amorphous indium gallium zinc oxide with an atomic ratio of In:Ga:Zn = 4:2:3, O vacancy holding one H (charge 0; as H on metal; the missing O was bonded to 2 In and 1 Zn; nearest metals Zn at 1.9 Å, In at 1.9 Å, In at 2.9 Å, In at 2.9 Å and Ga at 3.2 Å)
functional: r2SCAN
remark: not checked against measurements; a learned potential made the glass; this form is never the stable one in HSE06
second-moment width √M_2 of the full In, Ga and H ESR hyperfine envelope: 281.2 mT
residual In, Ga and H hyperfine-induced ESR width without the dominant nucleus (SD of the full spectrum about its centre): 11.8 mT
spin delocalization (participation ratio, fraction of the ~170-atom cell): 0.050

amorphous Ga-Zn oxide (Ga:Zn = 1:1), O vacancy with one H 3.2 Å away (charge 0; as H on metal; the missing O was bonded to 2 Ga and 1 Zn; the metals nearest to the vacant site are Ga at 1.6 Å, Zn at 1.7 Å, Zn at 2.6 Å, Ga at 3.1 Å and Ga at 3.2 Å)
functional: LAK on r2SCAN geometries
remark: not checked against measurements; a learned potential made the glass; this form is never the stable one in HSE06
second-moment width √M_2 of the full In, Ga and H ESR hyperfine envelope: 80.5 mT
residual In, Ga and H hyperfine-induced ESR width without the dominant nucleus (SD of the full spectrum about its centre): 2.1 mT
spin delocalization (participation ratio, fraction of the ~160-atom cell): 0.038

amorphous indium gallium zinc oxide with an atomic ratio of In:Ga:Zn = 2:3:1, O vacancy holding one H (charge 0; as H on metal; the missing O was bonded to 2 In and 2 Ga; nearest metals Ga at 2.0 Å, In at 2.1 Å, Ga at 2.2 Å, In at 2.2 Å and Zn at 3.4 Å)
functional: r2SCAN
remark: not checked against measurements; a learned potential made the glass; it may ionize in a larger cell; this form is never the stable one in HSE06
second-moment width √M_2 of the full In, Ga and H ESR hyperfine envelope: 396.9 mT
residual In, Ga and H hyperfine-induced ESR width without the dominant nucleus (SD of the full spectrum about its centre): 89.9 mT
spin delocalization (participation ratio, fraction of the ~170-atom cell): 0.051

a-InGaZnO4, O vacancy with one H 2.9 Å away (charge 0; as H on metal; the missing O was bonded to 3 In and 1 Ga; the metals nearest to the vacant site are In at 1.8 Å, In at 2.2 Å, Ga at 2.2 Å, In at 3.4 Å and In at 3.6 Å)
functional: r2SCAN
remark: not checked against measurements; a learned potential made the glass; it may ionize in a larger cell; this form is never the stable one in HSE06
second-moment width √M_2 of the full In, Ga and H ESR hyperfine envelope: 242.7 mT
residual In, Ga and H hyperfine-induced ESR width without the dominant nucleus (SD of the full spectrum about its centre): 144.6 mT
spin delocalization (participation ratio, fraction of the ~170-atom cell): 0.067

a-In-Zn-O (cation ratio In:Zn = 2:1), O vacancy holding one H (charge 0; with one electron trapped on metals)
functional: r2SCAN
remark: not checked against measurements; a learned potential made the glass; such forms are almost never the stable ones; most sites may ionize in a larger cell; some sites aren't minima in HSE06; some sites ionize in HSE06; some sites have a separate and much higher structure than the next lower charge's
average overall EPR linewidth (standard deviation) from In, Ga and H hyperfine interactions for 11 sites: 299.2 mT
rms width of the whole ESR spectrum from In, Ga and H hyperfine splittings (smallest of 11 sites): 162.2 mT
SD of the complete ESR hyperfine pattern from In, Ga and H (maximum of 11 sites): 497.5 mT
1σ dispersion across 11 sites of the root-mean-square width of the complete electron paramagnetic resonance spectrum from In, Ga and H hyperfine couplings: 112.1 mT

a-Ga-Zn-O (cation ratio Ga:Zn = 1:2), O vacancy holding one H (charge 0; as H on metal; the missing O was bonded to 1 Ga and 2 Zn; nearest metals Zn at 1.7 Å, Ga at 1.9 Å, Zn at 2.3 Å, Zn at 3.2 Å and Zn at 3.4 Å)
functional: HSE06 on r2SCAN geometries
remark: not checked against measurements; a learned potential made the glass; it may ionize in a larger cell; this form is never the stable one in HSE06
second-moment width √M_2 of the full In, Ga and H ESR hyperfine envelope: 83.0 mT
residual In, Ga and H hyperfine-induced ESR width without the dominant nucleus (SD of the full spectrum about its centre): 2.7 mT
spin delocalization (participation ratio, fraction of the ~160-atom cell): 0.033

a-In-Ga-O (cation ratio In:Ga = 1:5), O vacancy with one H 3.1 Å away (charge 0; as a hydroxyl; the missing O was bonded to 1 In and 2 Ga; the metals nearest to the vacant site are Ga at 1.5 Å, Ga at 1.5 Å, Ga at 3.0 Å, In at 3.0 Å and In at 3.4 Å)
functional: HSE06 on r2SCAN geometries
remark: not checked against measurements; a learned potential made the glass; this form is never the stable one in HSE06
second-moment width √M_2 of the full In, Ga and H ESR hyperfine envelope: 157.9 mT
residual In, Ga and H hyperfine-induced ESR width without the dominant nucleus (SD of the full spectrum about its centre): 24.7 mT
spin delocalization (participation ratio, fraction of the ~180-atom cell): 0.018

a-Ga-Zn-O (cation ratio Ga:Zn = 2:1), O vacancy (charge +1; the missing O was bonded to 2 Ga and 1 Zn; nearest metals Ga at 1.7 Å, Ga at 1.7 Å, Zn at 2.1 Å, Zn at 3.6 Å and Zn at 3.8 Å)
functional: r2SCAN
remark: not checked against measurements; a learned potential made the glass; this form is never the stable one in HSE06
second-moment width √M_2 of the full In, Ga and H ESR hyperfine envelope: 49.8 mT
residual In, Ga and H hyperfine-induced ESR width without the dominant nucleus (SD of the full spectrum about its centre): 14.0 mT
spin delocalization (participation ratio, fraction of the ~170-atom cell): 0.053

amorphous indium gallium zinc oxide with an atomic ratio of In:Ga:Zn = 1:4:1, O vacancy (charge +1)
functional: HSE06 on r2SCAN geometries
remark: not checked against measurements; a learned potential made the glass; such forms are almost never the stable ones; some sites may ionize in a larger cell
average overall EPR linewidth (standard deviation) from In, Ga and H hyperfine interactions for 32 sites: 166.2 mT
rms width of the whole ESR spectrum from In, Ga and H hyperfine splittings (smallest of 32 sites): 36.6 mT
SD of the complete ESR hyperfine pattern from In, Ga and H (maximum of 32 sites): 887.9 mT
1σ dispersion across 32 sites of the root-mean-square width of the complete electron paramagnetic resonance spectrum from In, Ga and H hyperfine couplings: 193.4 mT